TiTaW in Imma | MS2 | computed electronic band gap: 0.00 eV
cubic perovskite CaHfO3 in Pm-3m | GGA-PBEsol (remark: doubtful) | directionally averaged hole effective mass (harmonic mean): 1.226 m₀
Mo3Nb2Cr3N8 in Pm | r²SCAN (remark: not the ground state) | D(E) averaged from about 0.4 eV below to about 0.4 eV above EF: 0.270 states/eV per atom | electron spin polarization in an energy window around EF: -6.20 % | max. atomic spin moment ms: 2.352 Bohr magnetons
39R-silicon carbide | GGA-PBEsol | E_form: -0.27 eV/atom [measured: SiC (3C, F-43m): formation enthalpy -64 kJ/mol]
ordered Al0.75In0.25N in Cm, -0.75% uniaxial strain along [010] | PET-OMat-S (machine-learned potential) | V/N: 11.8 Å3/atom
W2N (ditungsten nitride) in I41/amd | PET-MAD-S 1.6 (machine-learned potential) | V/N: 12.1 Å3/atom
MnMoO4 (manganese molybdate) in Cmmm, -0.5% biaxial strain in the (010) plane | LDA | computed electronic band gap: 0.00 eV
ordered Hg0.5Zn0.5Se0.5Te0.5 in R3m, +2.4% biaxial strain in the (0001) plane | PET-OMAD-S+D3(BJ) (machine-learned potential) | energy difference ΔE with respect to the unstrained lattice: 8.963 meV per atom | average in-plane stress (tensile positive): 2.115 GPa
ordered In1.5Al0.5O3 in R3, -1% biaxial strain in the (10-10) plane | LDA (remark: doubtful) | directionally averaged hole effective mass (harmonic mean): 2.063 m₀
simple cubic silicon | r²SCAN+D4 | bulk modulus B: 107 GPa [measured: Si (cubic diamond, Fd-3m): bulk modulus 98 GPa (298 K)]
cubic cesium lead bromide in Pm-3m | GGA-PBEsol (remark: doubtful) | E − E(Pnma): 30.48 meV per atom
LiAg2Sn in Pm-3m | MACE-MPA-0 (machine-learned potential) | E_form: -0.17 eV/atom
Ge5SiN8 in Pm, -3.6% biaxial strain in the (001) plane | GGA-PBEsol | computed electronic band gap: 2.64 eV
Cu3Al in P4/mmm, -4.5% uniaxial strain along [001], other dimensions held | GGA-PBE (remark: without LO-TO splitting) | top zone-centre optical mode: 313 cm-1
Mn3NiN in Pm-3m, -1.5% uniaxial strain along [001] | GGA-PBEsol (remark: doubtful) | magnetic moment: 1.39 μB/atom
RuCoSi2 in P4/mmm | GGA-PBEsol | E_form: -0.60 eV/atom
Ge2SbGaTe5 in P3m1, +1.5% biaxial strain in the (0001) plane | rev-vdW-DF2 | energy difference ΔE with respect to the unstrained lattice: 2.244 meV per atom | average in-plane stress (tensile positive): 0.949 GPa
ordered ZnS0.75Se0.25 in P3m1, +1.5% biaxial strain in the (0001) plane, other dimensions held | AM05 | computed electronic band gap: 1.67 eV
diamond (carbon) | GGA-PBE | ν (Hill average): 0.071 | Vickers hardness (empirical model): 77.30 GPa | longitudinal acoustic velocity (polycrystalline average): 17.94 km s⁻¹ | S-wave velocity of the polycrystalline material: 12.19 km s⁻¹ | Debye characteristic temperature from elastic data: 2204 K [measured: Poisson's ratio 0.07 (diamond, indenter), Vickers hardness 7000 kgf/mm², or 68.65 GPa (diamond), longitudinal speed of sound 18350 m/s (diamond, 293 K), transverse speed of sound 12.8 km/s (diamond), Debye temperature 1860 K (diamond, 3-layer polytype, calorimetric, fitted where Cm = half of 3R)]
AlBN2 in Amm2 | PBE+D3(BJ) | V/N: 11.6 Å3/atom
Hf2TiC2N in P3m1 | GGA-PBE | D(E) averaged from about 0.2 eV below to about 0.2 eV above EF: 0.216 states/eV per atom | ħω_p (directional average): 4.853 eV | in-plane Drude plasma frequency: 5.215 eV | Drude plasma energy ħω_p along the c axis: 4.032 eV | bulk resistivity × MFP, directional mean: 14.68 10⁻¹⁶ Ω m² | ρ0λ within the basal plane: 12.70 10⁻¹⁶ Ω m²
TiCr4C5 in R-3m | PET-OMat-S (machine-learned potential) | lowest ω_opt(Γ) (< 0 if imaginary): 90.92 cm-1
Gd4Rh7Sb6 in Im-3m | PBE+U | lattice parameter a: 8.836 angstrom
In3AlPAs3 in R3m, +1.5% biaxial strain in the (0001) plane | LDA | lattice parameter a: 4.225 angstrom | c-axis length: 40.42 angstrom | crystallographic density Dx: 5.000 g/cm^3 | mean NN distance: 2.528 angstrom | shortest P–neighbor distance in the first coordination shell: 2.526 angstrom | maximum first-shell bond length around phosphorus: 2.563 angstrom